First-principles data

* K2PtCl6-type rubidium hafnium chloride: PBE atomic volume 31.4 A^3/atom
* monoclinic ordered Mg0.2Cd0.4Hg0.4S0.4Te0.6 (Cm): LDA atomic volume 28.7 A^3/atom
* Sn3PbSe4 (Pm-3m): r2SCAN atomic volume 27.8 A^3/atom
* tetragonal CsSrBrCl2 (P4mm): rev-vdW-DF2 atomic volume 38.5 A^3/atom
* triclinic Cd3HgZn2Te6 (P1): PBEsol atomic volume 31.9 A^3/atom
* orthorhombic ordered In0.5Ga0.25Al0.25Sb (Pmm2): MACE-MPA-0 (machine-learned potential) atomic volume 32.8 A^3/atom
* monoclinic Ba2SnPbS4 (P2_1): PBE atomic volume 31.2 A^3/atom
* Si4Sn3Ge (Pm): PET-MAD-S 1.6 (machine-learned potential) atomic volume 25.8 A^3/atom